First-principles data

LDA gives ZnIr3(100) surface (space group Imm2) (film thickness 6.8 Å) a computed energy gap of 0.0 eV.

r2SCAN predicts that CoFeN2 (space group P-4m2) has a density of 6.345 g/cm^3, a mean nearest-neighbour distance of 1.816 Å, an average nearest-neighbor distance around Co (CN = 4) of 1.841 Å and an average nearest-neighbor distance around Fe (CN = 4) of 1.808 Å.

r²SCAN+D3(BJ)-ATM gives an indium substitutional on cadmium (In_Cd) (site 2 of 4) in Cd4MgS2Se3 (space group Cm) (site fraction 1/12) (remark: doubtful) a substitutional energy of 1.0 eV.

PBEsol gives AgYCaS3 (space group C2/m) (remark: doubtful: it relaxed to a cell whose proportions differ from the given one's by over 8%) a computed largest eigenvalue gap in the neighborhood of the Fermi level of 0.505 eV and a computed E_gap (HOMO-LUMO) of 0.505 eV.

PBEsol gives a zinc substitutional on gallium (Zn_Ga) in Ga2Cu2SeTe3 (space group C2) (site fraction 1/8) a substitutional energy of 0.0 eV.

r2SCAN gives CaH12O6Cl2 (space group P321) a unit cell dimension a of 7.842 Å and a cell parameter along the c axis of 3.902 Å. Measurements on it find a = 7.876, c = 3.955 Å (antarcticite).

PBEsol predicts that a neutral hafnium monovacancy (V_Hf) (8-fold site) in Pt3Hf5 (space group P63/mcm) (32-atom supercell, Pt-rich conditions) has an E_form of -0.2 eV.

PBEsol gives a neutral calcium monovacancy (V_Ca) in ZnCa2NSb (space group P4/mmm) (supercell size: 30 atoms) an average DOS within approximately ±0.4 eV of the Fermi level of 0.210 states/eV per atom.

HSE06 predicts that the (001) surface of Y2Ta2C3 (space group C2/m) (16.3 Å film) has an E_vac − E_F of 3.9 eV.

MACE-MPA-0 (machine-learned potential) gives Co6Ti7 (space group R-3m) a heat of formation of -0.3 eV per atom.

optPBE-vdW predicts that an arsenic substitutional on tellurium (As_Te) (next to 3 Ba, 2 Ca and 1 Sr) in CaSrBa2Te4 (space group P2/m) (4.17% As-doped) has a total magnetic moment per cell of 1.003 Bohr magnetons and a largest atomic spin magnetic moment of 0.284 Bohr magnetons.

PET-OMAD-S (machine-learned potential) gives a neutral lanthanum monovacancy (V_La) in AuRh2La2 (space group Cmmm) (25-atom simulation cell, with respect to the elemental phases) an E_form of 4.2 eV.

HSE06+D3 gives TaSe2H (space group R3m) a computed energy gap of 2.4 eV.

r2SCAN gives Ge substituting for Si in GdMnSi (space group P4/nmm) (1 in 8) (remark: doubtful: the cell isn't fully relaxed) an average DOS within approximately ±0.4 eV of the Fermi level of 0.745 states/eV per atom, a spin polarisation near the Fermi level of -10.82 %, a total magnetic moment per cell of 89.11 Bohr magnetons and a largest atomic spin magnetic moment of 7.399 Bohr magnetons.

r2SCAN gives PtCoZr4(100) surface (space group I422) (film thickness 6.5 Å) a mean nearest-neighbour distance of 2.565 Å, a film thickness (nucleus to nucleus) of 4.981 Å and a shortest interatomic distance of 2.460 Å.

LDA gives a neutral gallium monovacancy (V_Ga) (site 3 of 4) in Ga2In2SSe3 (space group P1) (32-atom simulation cell, with respect to the elemental phases) (remark: doubtful: it includes the strain energy of another functional's geometry) an E_form of 2.3 eV.